DFT results

ωB97M-V/SMD//B3LYP-D4 predicts that Si–Si bond scission by NH2O⁻ in water for the silicon model cluster SiF3–SiH3 (3 further explicit waters, etchant at 1 mol/L, associative path) (remark: this method missed its lab check) has an electronic energy of the fourth transition state relative to the separated reactants (Si-O forms) of -122.0 kJ/mol, an electronic energy of INT4 (adduct) relative to the separated reactants of -140.5 kJ/mol, an electronic energy of the fifth transition state relative to the separated reactants (Si-Si breaks) of -104.6 kJ/mol, an electronic energy of the fifth intermediate relative to the separated reactants (with the bond broken and a new group on the center) of -123.8 kJ/mol, an electronic energy of the sixth transition state relative to the separated reactants (H transfer) of -110.8 kJ/mol and a ΔE_elec of the product complex vs. separated reactants of -241.7 kJ/mol.